Task: estimate the DFT-HSE06 result for Sb on the C site (Sb_C) in 3C-silicon carbide (μi = μi(pure element) for every species) (remark: not checked against measurements).
Answer: formation energy with Fermi level in mid gap 6.25 eV, most stable charge with Fermi level in mid gap 1 e and formation energy with Fermi level at valence band top (charge +1) 5.14 eV

Task: estimate the r²SCAN with HSE06 band edges result for Y on the Zr site (Y_Zr) in t-zirconium dioxide (μi = μi(pure element) for every species) (remark: not checked against measurements).
Answer: formation energy with Fermi level in mid gap 0.59 eV and most stable charge with Fermi level in mid gap -1 e